Simulation summary

DFT-r2SCAN predicts that AuCa3Pt2 (P4/mmm) has a density of states within about 0.2 eV of the Fermi energy of 0.338 states/eV per atom.
HISS gives BHfSTi (P-3m1) a density of states within about 0.2 eV of the Fermi energy of 0.340 states/eV per atom.
HSEsol gives AlAu2 (I4/mcm) (on the lattice of Au2In) (remark: doubtful) a density of states within about 0.2 eV of the Fermi energy of 0.270 states/eV per atom.
WC predicts that Rh2TiZn (Fm-3m) has a density of states within about 0.2 eV of the Fermi energy of 0.163 states/eV per atom and a Fermi velocity averaged over the Fermi surface of 4.477 10⁵ m/s.